Computed values

Sr3LaO4 in Pm-3m
functional: DFT-r2SCAN
least plasma energy over polarisations: 3.71 eV
ratio of the second-greatest to the greatest of the three principal plasma energies: 1
share of sunlight that a flat surface absorbs: 55 %
transmittance of daylight through a film 200 nm thick: 11 %
plasmonic quality −ε1/ε2 at 555 nm: 0.00
reflectance at 555 nm: 6 %

Ba3LaZr2Ti2N8 in P4mm
functional: r²SCAN+rVV10
contrast of the reflectance between polarisations at 1550 nm: 70 points

fcc gallium
functional: DFT-r2SCAN
density: 6.49 g/cm³
cohesive energy: 2.70 eV/atom
states at Fermi level: 0.40 per eV per atom
experimental value: Ga (Cmce): density = 5950 kg/m³ (293 K); Ga (pseudotetragonal, Cmce): cohesive energy = 64.9 kcal/mol (heat of sublimation)

Li2Cu4TiWTe8 in I-4m2
functional: DFT-r2SCAN
density: 5.49 g/cm³
energy above competing phases: 23 meV/atom
cohesive energy: 3.53 eV/atom